With r²SCAN, we obtain for chromium replacing tin in cassiterite (SnO2) (lowest-energy configuration for each charge state) (remark: the supercell may bias an open shell's anisotropy; not checked against measurements) a rate of change of the formation energy with equibiaxial tensile strain in (001), charge -1, Fermi level at the top of the valence band of 42 meV/% and a formation energy strain slope, uniaxial tension ∥ [100], q = -1, E_F − E_VBM = 0 of 8 meV/%.
Calculations on niobium replacing hafnium neighboring indium replacing hafnium in monoclinic HfO2 (P21/c) (lowest-energy configuration for each charge state) with r²SCAN (remark: the supercell may bias an open shell's anisotropy; not checked against measurements) yield a rate of change of the formation energy with equibiaxial tensile strain in (001), charge -1, Fermi level at the top of the valence band of -38 meV/% and a formation energy strain slope, uniaxial tension ∥ [100], q = -1, E_F − E_VBM = 0 of -49 meV/%.
With DD-r2SCAN, we obtain for arsenic replacing silicon neighboring aluminum replacing silicon in alpha-quartz SiO2 (lowest-energy configuration for each charge state) (remark: the supercell may bias an open shell's anisotropy; not checked against measurements) a rate of change of the formation energy with equibiaxial tensile strain in (001), charge +1, Fermi level at the top of the valence band of -2 meV/%, a dE_f/dε for uniaxial stress ∥ [100] (ε > 0 in tension, q = +1, E_F = E_VBM, min. over orientations) of -12 meV/% and an upper limit over orientations of the formation energy vs. tensile strain slope, uniaxial stress along [100], charge +1, Fermi energy at the valence band edge of 15 meV/%.
With DD-r2SCAN, we obtain for F on O's site next to Nb on Zr's site in monoclinic ZrO2 (P21/c) (in its lowest form at each charge) (remark: the supercell may bias an open shell's anisotropy; not checked against measurements) a rate of change of the formation energy with equibiaxial tensile strain in (001), charge +1, Fermi level at the top of the valence band of 48 meV/% and a formation energy strain slope, uniaxial tension ∥ [100], q = +1, E_F − E_VBM = 0 of 34 meV/%.